Task: estimate the PBEsol+D3 result for SnSiO4 (P2) (-2% uniaxial strain along [010]).
Answer: hole conductivity effective mass (directional harmonic mean) 4.870 m_0

Task: estimate the DFT (r2SCAN) result for CdScInO4 (R3m) (+1.5% uniaxial strain along [0001]).
Answer: theoretical band gap 1.6 eV